The band of the antisymmetric N-H stretch of hydrogen-bonded NH2 bonded to two Si (one mode per cell) at the reacting site after the step N-MoCl4* + NH3 → N-MoCl3(NH2)* + HCl (earlier: MoCl5 binds at N-H and loses Cl as HCl; one surface proton had also moved) on β-Si3N4(0001) with 6.0 NH2 and 6.0 NH per nm² (1.5 nm² cell) was studied in r²SCAN+rVV10 (remark: such values missed their lab check in r2SCAN+rVV10; the product may have lower forms), where its harmonic wavenumber equals 2921 cm-1 and its harmonic wavenumber with D in place of H equals 2137 cm-1.